First-principles data

initially unpassivated 4H-SiC(11-20) with 7.5 nm⁻² adsorbed Cl, 1.07 nm² cell by r2SCAN+rVV10 (remark: from a provisional projection) -> baseline mean ICOHP per surviving Si–C back bond, prior to modification, surface Si that goes on to bond 1 added Cl -8.54 eV, mean ICOHP of the intact Si–C back bonds after modification, for surface Si bonded to 1 added Cl -7.48 eV